AlH(CH3)2I adsorbed on Al/Cu-terminated θ-CuAl2(101) by rev-vdW-DF2 (remark: a bond is so stretched that an adsorbate may be little more than its pieces; some starts fell apart, so it may be short-lived) → shortest bond from adsorbate Al to surface Cu 2.51 Å, shortest bond from adsorbate Al to surface Al 2.94 Å, shortest bond from adsorbate H to surface Cu 1.68 Å, shortest bond from adsorbate H to surface Al 1.81 Å, shortest bond from adsorbate I to surface Al 2.74 Å, shortest bond from adsorbate I to surface Cu 2.83 Å
cubic ZnS (F-43m) with I/(I+S) = 6.25% (1.6×10²¹ cm⁻³), ordered neutral dopants, r2SCAN lattice parameters of the pristine host, site symmetry -43m by r²SCAN (remark: not checked against measurements) → mean nearest-neighbor distance of I 2.786 Å, displacement of I from the lattice site 0.00 Å, mean nearest-neighbor distance of the replaced atom in the undoped host 2.334 Å
H interstitial near the amorphous Al2O3/amorphous SiO2 interface, host a-SiO2, depth from interface 1: 3.6 Å, bonded neighbors: 1 O at q = +1, 1 Si at q = -1 by HISS (remark: one site in one model; a metastable level in HSE06; its depth differs with its charge; the same calculation in HSE06 missed its lab check) → transition level above valence band of amorphous Al2O3 (+1/0) 6.07 eV, transition level above valence band of amorphous Al2O3 (0/-1) 3.04 eV
a bilayer of ZrSSe (Se-Zr-S from the bottom) on ZrSSe (S-Zr-Se from the bottom) midway between AbC AcB and AbC BaC stacking, sites lettered from the bottom, anions in capitals by r2SCAN+rVV10 (remark: not checked against measurements) → energy relative to AbC AcB stacking 13.24 meV per unit cell, interlayer spacing between the facing atomic planes 3.255 Å
Mg and Hf co-doped wurtzite AlN (16.7% and 16.7% of cation sites, respectively), (0001)-oriented film at -3% biaxial strain, single Al32Mg8Hf8N48 special quasirandom structure, lowest unconstrained polarization-switching path found for 48 formula units by r2SCAN+rVV10 (remark: not checked against measurements) → switching barrier 68.3 meV per formula unit
anatase (TiO2), Zn substitutional on Ti, N↑ − N↓ equivalent to 1 μB at q = +1 and 0 μB at q = 0 by r²SCAN (remark: the same atoms are lower as another defect; the host also self-traps holes; from an extrapolated curve; such barriers missed their lab check, and real ones can be far lower) → classical capture barrier from the configuration-coordinate curves (hole capture at charge 0) 0.15 eV, Marcus capture barrier (hole capture at charge 0) 0.17 eV
4H-SiC, F substitutional on C adjacent to a Si-on-C antisite, minimum-energy configuration at every charge state by HSE (remark: it may have changed its form; not checked against measurements) → change in formation energy at +2% biaxial strain in the (001) plane (charge 0) -794 meV
m-HfO2, Nb substitutional on Hf adjacent to an interstitial H atom, charge +1, spin 1/2, about C1 symmetry, nucleus: Hf with 7 O at 2.04 to 2.24 Å, 3.52 Å from the atom with the most spin by DD-PBE0 on HSE06 geometries → net spin on the atom (in its Voronoi cell) 0.003 electrons
V_O in amorphous In-Si-O (In:Si = 5:1 at. ratio), averaged over sites by DD-PBE0 (remark: a learned potential made the glass; not checked against measurements) → lowest single-hop barrier (charge +2, the vacancy moves) 0.72 eV
Al on a Ru site at the Σ7 (321)[-111] symmetric tilt grain boundary of CsCl-structured RuAl, on an Ru site 2.9 Å from the boundary plane, one antisite atom per 1.00 nm² by r²SCAN (remark: not checked against measurements) → segregation energy from a substitutional site in bulk RuAl (negative if bound) 0.04 eV
C-type Y2O3, Si substitutional on Y adjacent to an interstitial H atom, charge 0, C3 symmetry, local vibrational mode: the 3rd highest of 4, 2-fold degenerate by HSE06 at r2SCAN's lattice (remark: its lab check passed, but had no case like this; the structure may be metastable in r2SCAN) → harmonic wavenumber 803 cm-1
an As vacancy near the interface of Al2O3 on In0.5Ga0.5As(110), 9.1 Å into the In0.5Ga0.5As from interface 2, the lower (110) face of In0.5Ga0.5As against Al2O3, at a site bonded to 2 Ga + 2 In by TASK (remark: one site in one model; the same calculation in HSE06 missed its lab check) → transition level above valence band of In0.5Ga0.5As (+1/-1) 0.56 eV
the reaction Rh(CH2CHCH2)(CO)2(g) + 17/6 O3(g) → Rh(s) + 3 CO2(g) + 2 CO(g) + 5/2 H2O(g) by CCSD(T) with measured sublimation enthalpies → reaction enthalpy at 298 K -23.10 eV
aqueous [Rh(C2H7NO)(H2O)4]³⁺, octahedral, singlet, ligand bound by 1 alcohol OH and 1 amine N, protonated at coordinated alcohol O; ligand, in any protonation state: ethanolamine by B3LYP-D4/C-PCM with no outer waters (remark: a structure keeps a stray imaginary mode) → O-H bond length of the most positive H 0.976 Å, zero-point energy 545.4 kJ/mol, coordination number of Rh 6
dehydroxylated α-quartz SiO2(0001) with siloxane bridges, etch step (*O)2SiF2 + HF(g) + HF(g) → (*O)SiF3 + *OH + HF(g) (HF breaking the Si-O back bond, with a second HF as the proton's relay; once the site has reacted with 2 HF), lateral cell size: 1.44 nm² by r2SCAN+rVV10 → lower bound on the transition state's imaginary frequency 671 cm-1
reaction Si(CH3)3(NHSiF3) + H3PO4 → Si(CH3)3(NH2) + SiF3(OP(O)(OH)2) in water, 1 mol dm⁻³ in pure water, undissociated forms, no explicit solvent by ωB97M-V/C-PCM//B3LYP-D4 (remark: checked against only a few measurements) → Gibbs energy of reaction at 25 °C -0.8 kJ/mol